[r2SCAN on HSE06 geometries] wurtzite AlN in P63mc, Mg on Al's site next to Sc on Al's site, charge 0, spin 1/2, about Cs symmetry, nucleus: N with 2 Al at 1.84 Å, 1 Mg at 1.99 Å and 1 Sc at 2.05 Å, 3.22 Å from the atom with the most spin (remark: in a test radical the isotropic part was over 25% off the all-electron value): isotropic ¹⁴N hfcc = 4.94 MHz, axial part b of the ¹⁴N hyperfine interaction (A∥ = a_iso + 2b) = 4.71 MHz
[PBEsol on HSE06 geometries] wurtzite GaN in P63mc, B on Ga's site next to Be on Ga's site, charge 0, spin 1/2, about Cs symmetry, nucleus: N with 1 B at 1.60 Å and 2 Ga at 2.01 Å, with the most spin: isotropic ¹⁴N hfcc = 21.4 MHz, axial part b of the ¹⁴N hyperfine interaction (A∥ = a_iso + 2b) = 30.2 MHz, e²Qq/h (¹⁴N) = 2.72 MHz, N↑ − N↓ in the atom's Voronoi cell = 0.648 electrons
[DD-PBE0 on HSE06 geometries] h-boron nitride, vacant N site adjacent to B-site C, at the measured lattice, charge -1, spin 1/2, about C1 symmetry, nucleus: N with 3 B at 1.44 to 1.47 Å, 2.83 Å from the atom with the most spin (remark: this charge is never the stable one): isotropic ¹⁴N hfcc = 0.68 MHz, axial part b of the ¹⁴N hyperfine interaction (A∥ = a_iso + 2b) = 1.47 MHz, e²Qq/h (¹⁴N) = -0.71 MHz, N↑ − N↓ in the atom's Voronoi cell = 0.026 electrons
[r2SCAN on HSE06 geometries] beta-silicon nitride in No. 176, Si-site Ti adjacent to Si on the N site, charge 0, spin 1/2, on the N site with 3 Si at a mean 1.73 Å, about Cs symmetry, nucleus: N with 3 Si at 1.75 to 1.85 Å and 1 Ti at 2.35 Å, 2.35 Å from the atom with the most spin (remark: in a test radical the isotropic part was over 25% off the all-electron value): isotropic ¹⁴N hfcc = -1.62 MHz, axial part b of the ¹⁴N hyperfine interaction (A∥ = a_iso + 2b) = -0.36 MHz